First-principles data

HSE06 run on triclinic Rb12Se19Th6 [P-1] finished: calculated electronic band gap = 2.65 eV
r2SCANh run on monoclinic In14O15 [Cm] finished: calculated electronic band gap = 1.97 eV